* NO adlayer on the Co/Si-terminated CoSi2(110) surface, in-plane cell area 1.21 nm²: rev-vdW-DF2 (remark: not checked against measurements; a forced packing, past saturation) average adsorption energy per adsorbate at a coverage of 12.4 nm⁻² (negative if bound) -1.70 eV
* adsorbed layer of Zn atoms on W(110), in-plane cell area 1.14 nm²: rev-vdW-DF2 (remark: not checked against measurements; lies above a mixture of thinner and denser layers in rev-vdW-DF2) average adsorption energy per adsorbate at a coverage of 2.6 nm⁻² (negative if bound) -1.59 eV, average adsorption energy per adsorbate at a coverage of 5.3 nm⁻² (negative if bound) -1.69 eV, average adsorption energy per adsorbate at a coverage of 7.9 nm⁻² (negative if bound) -1.74 eV, average adsorption energy per adsorbate at a coverage of 10.5 nm⁻² (negative if bound) -1.80 eV, average adsorption energy per adsorbate at a coverage of 16.7 nm⁻² (negative if bound) -1.67 eV
* an adlayer of CO on Mo/Si-terminated tetragonal MoSi2(110), 1.25 nm² cell: rev-vdW-DF2 (remark: not checked against measurements; a forced packing, past saturation) average adsorption energy per adsorbate at a coverage of 12.0 nm⁻² (negative if bound) -1.09 eV, average adsorption energy per adsorbate at a coverage of 13.6 nm⁻² (negative if bound) -0.89 eV, average adsorption energy per adsorbate at a coverage of 16.8 nm⁻² (negative if bound) -0.54 eV
* CH2CHCHCH2/Ir(111), in-plane cell area 1.03 nm²: r2SCAN+rVV10//rev-vdW-DF2 (remark: a forced packing, past saturation) average adsorption energy per adsorbate at a coverage of 4.8 nm⁻² (negative if bound) -1.12 eV